formula & space group & method & distance from iridium to the closest atom in its first coordination shell [Å] & longest Ir bond length in the first coordination shell [Å] \\
\hline
CoGe$_{8}$IrPd$_{2}$ & C2 & r2SCAN & 2.575 & 2.751 \\
Ir8Ni3 & C2/m & r2SCAN & 2.633 & 2.725 \\